Calculated properties

* C on Si's site near the interface of nitrided SiO2 on the polar faces of 4H-SiC, 1.9 Å into the amorphous SiO2 from interface 2, the C face, (000-1), of 4H-SiC against nitrided SiO2, at a site bonded to 4 O: hybrid DFT (HSE06) (remark: one site in one model; this method missed its lab check) trap energy E_T − E_V for the +2/+1 transition, with E_V of 4H-SiC 0.23 eV, ε(+2/+1) relative to the conduction band minimum of 4H-SiC, measured downward 2.90 eV, ε(+2/+1) − E_VBM, a-SiO2 2.52 eV, trap depth below the conduction band of amorphous SiO2, +2/+1 transition 4.95 eV, trap energy E_T − E_V for the +1/0 transition, with E_V of 4H-SiC 0.55 eV, ε(+1/0) relative to the conduction band minimum of 4H-SiC, measured downward 2.58 eV